When triclinic Si6BiGe5 in P1, No. 1 (middle pair) is calculated with PBEsol (remark: doubtful), the energy change ΔE on forming the pair from isolated defects is -0.196 eV.

We ran PBEsol on AlGe10Si in P1 (close pair) (remark: doubtful) and found that its energy change ΔE on forming the pair from isolated defects is 0.510 eV.

We ran r2SCAN+rVV10 on monoclinic Mo4S2AsTe5 in Cm, No. 8 (middle pair) (remark: doubtful) and found that its energy change ΔE on forming the pair from isolated defects is 0.362 eV.

When tetragonal Y2Sc4In2CN7 in I-42m, No. 121 (middle pair) is calculated with r2SCAN (remark: doubtful), the energy change ΔE on forming the pair from isolated defects is -0.122 eV.

When tetragonal K4Ta2Sb2O11N in P4mm, No. 99 (middle pair) is calculated with LDA (remark: doubtful: it includes the strain energy of another functional's geometry), the energy change ΔE on forming the pair from isolated defects is -0.259 eV.

We ran r2SCAN on triclinic In3Al6CN8 in P1, No. 1 (far pair) (remark: doubtful: the reference from which the result counts may be unsound) and found that its energy change ΔE on forming the pair from isolated defects is -0.063 eV.

When trigonal In3Al5GaN9 in P31m, No. 157 (middle pair) is calculated with PW91 (remark: doubtful: it includes the strain energy of another functional's geometry), the energy change ΔE on forming the pair from isolated defects is -0.001 eV.

When GaSi5N8 in Pm (close pair) is calculated with r2SCAN (remark: doubtful: it includes the strain energy of another functional's geometry), the energy change ΔE on forming the pair from isolated defects is 0.607 eV.